{"formula": "MgI₂(0001) on top of ε-GaSe(0001)", "xc": "r2SCAN+rVV10 with HSE06 band edges", "valence band offset (MgI₂ relative to GaSe) [eV]": -1.45, "conduction band offset (MgI₂ relative to GaSe) [eV]": 0.909}
{"formula": "SrF₂(111) on top of trigonal La₂O₃(0001)", "xc": "r2SCAN+rVV10 with HSE06 band edges", "valence band offset (SrF₂ relative to La₂O₃) [eV]": -3.06, "conduction band offset (SrF₂ relative to La₂O₃) [eV]": 0.741}
{"formula": "Fm-3m PbTe(100) on Pnma SrGd2O4(001)", "xc": "r2SCAN+rVV10 with HSE06 band edges", "remark": "4f levels left out", "valence band offset (PbTe relative to SrGd₂O₄) [eV]": 2.14, "conduction band offset (PbTe relative to SrGd₂O₄) [eV]": -2.56}
{"formula": "MgO(100) on top of AgGaS₂(101)", "xc": "r2SCAN+rVV10 with HSE06 band edges", "valence band offset (MgO relative to AgGaS₂) [eV]": -2.02, "conduction band offset (MgO relative to AgGaS₂) [eV]": 2.40}
{"formula": "CaS(100) on top of Th₂N₂Te(101), lattice match 2", "xc": "r2SCAN+rVV10 with HSE06 band edges", "valence band offset (CaS relative to Th₂N₂Te) [eV]": -1.38, "conduction band offset (CaS relative to Th₂N₂Te) [eV]": -0.0314}
{"formula": "Imm2 SrSi6N8(010) on R-3 SbI3(01-12)", "xc": "r2SCAN+rVV10 with HSE06 band edges", "valence band offset (SrSi₆N₈ relative to SbI₃) [eV]": -0.00281, "conduction band offset (SrSi₆N₈ relative to SbI₃) [eV]": 2.25}
{"formula": "trigonal SiO₂(101̄0) on top of 4H SiC(112̄0)", "xc": "r2SCAN+rVV10 with HSE06 band edges", "valence band offset (SiO₂ relative to SiC) [eV]": -2.97, "conduction band offset (SiO₂ relative to SiC) [eV]": 1.75}
{"formula": "HgI₂(001) on top of monoclinic Al₂O₃(100)", "xc": "r2SCAN+rVV10 with HSE06 band edges", "valence band offset (HgI₂ relative to Al₂O₃) [eV]": 1.65, "conduction band offset (HgI₂ relative to Al₂O₃) [eV]": -3.22}
{"formula": "BeS(110) on top of SiO₂(101) (I4̄2d), lattice match 3", "xc": "r2SCAN+rVV10 with HSE06 band edges", "valence band offset (BeS relative to SiO₂) [eV]": 2.08, "conduction band offset (BeS relative to SiO₂) [eV]": -1.66}
{"formula": "ZnF₂(100) on top of CaSc₂O₄(001)", "xc": "r2SCAN+rVV10 with HSE06 band edges", "valence band offset (ZnF₂ relative to CaSc₂O₄) [eV]": -2.12, "conduction band offset (ZnF₂ relative to CaSc₂O₄) [eV]": -1.16}
{"formula": "P-3m1 SrMg2Bi2(10-11) on P-3m1 BaMg2Bi2(10-11)", "xc": "r2SCAN+rVV10 with HSE06 band edges", "valence band offset (SrMg₂Bi₂ relative to BaMg₂Bi₂) [eV]": 0.0107, "conduction band offset (SrMg₂Bi₂ relative to BaMg₂Bi₂) [eV]": 0.00501}
{"formula": "CdTe(100) on top of Mg₂NF(001)", "xc": "r2SCAN+rVV10 with HSE06 band edges", "valence band offset (CdTe relative to Mg₂NF) [eV]": 0.780, "conduction band offset (CdTe relative to Mg₂NF) [eV]": -1.60}
{"formula": "MgI₂(0001) on top of rhombohedral InSe(0001)", "xc": "r2SCAN+rVV10 with HSE06 band edges", "valence band offset (MgI₂ relative to InSe) [eV]": -1.05, "conduction band offset (MgI₂ relative to InSe) [eV]": 1.96}
{"formula": "C2/m Ga2O3(100) on R-3m CuRhO2(01-12)", "xc": "r2SCAN+rVV10 with HSE06 band edges", "valence band offset (Ga₂O₃ relative to CuRhO₂) [eV]": -2.31, "conduction band offset (Ga₂O₃ relative to CuRhO₂) [eV]": -0.435}
{"formula": "monoclinic BiVO₄(010) on top of AgTcO₄(001)", "xc": "r2SCAN+rVV10 with HSE06 band edges", "valence band offset (BiVO₄ relative to AgTcO₄) [eV]": 0.124, "conduction band offset (BiVO₄ relative to AgTcO₄) [eV]": 0.747}
{"formula": "BeSe(110) on top of cubic GaN(110)", "xc": "r2SCAN+rVV10 with HSE06 band edges", "valence band offset (BeSe relative to GaN) [eV]": 0.454, "conduction band offset (BeSe relative to GaN) [eV]": 0.786}
{"formula": "NaBr(100) on top of Mg₃NF₃(100), lattice match 2", "xc": "r2SCAN+rVV10 with HSE06 band edges", "valence band offset (NaBr relative to Mg₃NF₃) [eV]": -1.17, "conduction band offset (NaBr relative to Mg₃NF₃) [eV]": -1.32}
{"formula": "KMgF₃(110) on top of AlGaAs₂(100) [zincblende (110)], lattice match 2", "xc": "r2SCAN+rVV10 with HSE06 band edges", "valence band offset (KMgF₃ relative to AlGaAs₂) [eV]": -6.98, "conduction band offset (KMgF₃ relative to AlGaAs₂) [eV]": 1.07}
{"formula": "BaTe(100) on top of Ba₃SiO₅(001)", "xc": "r2SCAN+rVV10 with HSE06 band edges", "valence band offset (BaTe relative to Ba₃SiO₅) [eV]": 0.446, "conduction band offset (BaTe relative to Ba₃SiO₅) [eV]": -2.45}
{"formula": "MgS(100) on top of SrWO₄(112), lattice match 2", "xc": "r2SCAN+rVV10 with HSE06 band edges", "valence band offset (MgS relative to SrWO₄) [eV]": 2.80, "conduction band offset (MgS relative to SrWO₄) [eV]": 0.687}
{"formula": "SiO₂(110) (I4̄2d) on top of ScN(100)", "xc": "r2SCAN+rVV10 with HSE06 band edges", "valence band offset (SiO₂ relative to ScN) [eV]": -3.44, "conduction band offset (SiO₂ relative to ScN) [eV]": 3.46}
{"formula": "P63/mmc CuAlO2(10-10) on R-3m Bi2GeTe4(0001)", "xc": "r2SCAN+rVV10 with HSE06 band edges", "valence band offset (CuAlO₂ relative to Bi₂GeTe₄) [eV]": -0.946, "conduction band offset (CuAlO₂ relative to Bi₂GeTe₄) [eV]": 2.21}
{"formula": "SnSe(100) (Pnma) on top of Ag₂BaSnSe₄(010)", "xc": "r2SCAN+rVV10 with HSE06 band edges", "valence band offset (SnSe relative to Ag₂BaSnSe₄) [eV]": 0.203, "conduction band offset (SnSe relative to Ag₂BaSnSe₄) [eV]": 0.313}
{"formula": "NaCl(110) on top of Cu₃VSe₄(110), lattice match 2", "xc": "r2SCAN+rVV10 with HSE06 band edges", "valence band offset (NaCl relative to Cu₃VSe₄) [eV]": -3.08, "conduction band offset (NaCl relative to Cu₃VSe₄) [eV]": 1.91}
{"formula": "ZnTe(110) on top of ZnSnAs₂(110)", "xc": "r2SCAN+rVV10 with HSE06 band edges", "valence band offset (ZnTe relative to ZnSnAs₂) [eV]": -0.271, "conduction band offset (ZnTe relative to ZnSnAs₂) [eV]": 1.12}
{"formula": "Fm-3m KH(100) on Cmcm Ta3N5(001)", "xc": "r2SCAN+rVV10 with HSE06 band edges", "valence band offset (KH relative to Ta₃N₅) [eV]": -1.22, "conduction band offset (KH relative to Ta₃N₅) [eV]": 1.06}
{"formula": "NaBr(100) on top of InAs(110)", "xc": "r2SCAN+rVV10 with HSE06 band edges", "valence band offset (NaBr relative to InAs) [eV]": -2.45, "conduction band offset (NaBr relative to InAs) [eV]": 2.60}
{"formula": "MgO(100) on top of InGaP₂(100) [zincblende (110)]", "xc": "r2SCAN+rVV10 with HSE06 band edges", "valence band offset (MgO relative to InGaP₂) [eV]": -1.96, "conduction band offset (MgO relative to InGaP₂) [eV]": 2.96}
{"formula": "LiF(100) on top of BaZnO₂(101̄0)", "xc": "r2SCAN+rVV10 with HSE06 band edges", "valence band offset (LiF relative to BaZnO₂) [eV]": -3.54, "conduction band offset (LiF relative to BaZnO₂) [eV]": 4.33}
{"formula": "CaZnF₄(001) on top of GdTaO₄(001)", "xc": "r2SCAN+rVV10 with HSE06 band edges", "remark": "4f levels left out", "valence band offset (CaZnF₄ relative to GdTaO₄) [eV]": -2.23, "conduction band offset (CaZnF₄ relative to GdTaO₄) [eV]": -0.0108}
{"formula": "Fm-3m Li2O(111) on P63/mmc WSe2(0001)", "xc": "r2SCAN+rVV10 with HSE06 band edges", "valence band offset (Li₂O relative to WSe₂) [eV]": -0.587, "conduction band offset (Li₂O relative to WSe₂) [eV]": 4.66}
{"formula": "Fm-3m BaS(100) on F-43m CdS(110)", "xc": "r2SCAN+rVV10 with HSE06 band edges", "valence band offset (BaS relative to CdS) [eV]": -0.197, "conduction band offset (BaS relative to CdS) [eV]": 0.759}